Computed values

Within optB88-vdW//rev-vdW-DF2, the decomposition of surface-bound SiH4 to surface-bound SiH3 and H on Mo(110) with 10.7 coadsorbed F atoms per nm² (1.12 nm² cell) (remark: the same calculation in rev-vdW-DF2 missed its lab check on clean surfaces' barriers; the layer rearranges into a higher form than its reference, and a lower one may exist; an adsorbed state may be short-lived; the layer has a lower arrangement that the search missed; the top lies below the separated reactants or products) is found to have a reverse activation barrier from the separately adsorbed products of 0.86 eV.
Within optB88-vdW//rev-vdW-DF2, Si2H6* → 2 SiH3* on Cl-precovered Rh(111) (6.0 Cl/nm²) (1.01 nm² cell) (remark: the same calculation in rev-vdW-DF2 missed its lab check on clean surfaces' barriers; a bond is so stretched that an adsorbate may be little more than its pieces; an adsorbed state may be short-lived; the path may rise further; only an estimate, as no saddle converged; further bonds break past the saddle) is found to have a reverse activation barrier from the separately adsorbed products of 2.86 eV.
the splitting of surface-bound H2O into surface-bound OH and H on the ruthenium (0001) surface already carrying 1.9 ethylcyclopentadienyl ligands per square nanometer (1.59 nm² cell) was studied in RPBE//rev-vdW-DF2, where its reverse activation barrier from the separately adsorbed products equals 1.18 eV.